Computed values

formula	symmetry	system	measured	method	remark	result
ordered Si0.5Ge0.5	P-3m1, trigonal	-1.2% biaxial strain in the (0001) plane	-	DFT-PBEsol	-	theoretical energy gap between occupied and unoccupied states 0.073 eV
Ag2CuSn	Pmm2, orthorhombic	Au_Cu defect, with 12.5% gold	-	DFT (LDA)	-	D(E) averaged from about 0.4 eV below to about 0.4 eV above EF 0.267 states/eV per atom
GeS	R3m	neutral Ge vacancy, 32-atom cell, S-rich	-	RPBE	doubtful: it includes the strain energy of another functional's geometry	formation enthalpy -0.31 eV
Ca2CuO3	Immm	(001) surface, 12.0 Å film	-	optB88-vdW	doubtful	D(E) averaged from about 0.2 eV below to about 0.2 eV above EF 0.117 states/eV per atom
HfSiO4	Fmmm, orthorhombic	-	-	DFT-PBE	doubtful	directionally averaged hole effective mass (harmonic mean) 1.814 m₀
NbVC	P3m1, trigonal	-	-	DFT-PBE	-	frequency of the lowest Γ-point optical mode (negative values denote imaginary frequencies) 178.9 cm-1
TiVCo2Si2	Pmn21, orthorhombic	-	-	DFT-PBE	-	formation energy -0.70 eV/atom
Mg2Pr	I41/amd, tetragonal	-	-	DFT (r2SCAN)	-	magnetic moment 0.84 μ_B/atom
MgGeP2	I-42d, tetragonal	-	MgGeP2 (sphalerite, F-43m): density 2.92 g/cm³ (298 K, X-ray)	DFT-PBE	-	a-axis length 5.801 Å; c 10.76 Å; density ρ 2.916 g/cm^3; mean nearest-neighbor separation 2.408 Å; average bond length from P to its 4 closest atoms 2.456 Å
InGaAlAs3	P3m1, trigonal	V_As^× defect (next to 1 Al and 3 Ga), pure-element reservoirs, 24-atom supercell	-	PBE+D3(BJ)	doubtful	formation enthalpy 2.96 eV
SnGe2SeTe2 (11-20)	P3m1, trigonal	6.3 Å slab	-	HSE06@PBE	-	ionization potential (IP) 5.10 eV
ordered Cd0.5Zn0.5S (11-20)	R3m, rhombohedral	5.9 Å slab	-	DFT (LDA)	-	theoretical Eg (direct) 2.120 eV